formula & case & functional & remark & reaction energy (each species adsorbed separately) [eV] \\
\hline
Al(CH3)* dissociation into Al* and CH3* on Ru(10-15) & - & optB88-vdW//rev-vdW-DF2 & this method puts whole depositions too far uphill & -0.28 \\
dissociation of adsorbed CO2 into adsorbed CO and O on O-precovered Mo(110) (10.7 O atoms per nm²) & simulation cell of 1.12 nm² in the surface plane & r2SCAN+rVV10//rev-vdW-DF2 & not checked against measurements; the layer has a lower arrangement that the search missed & -1.88 \\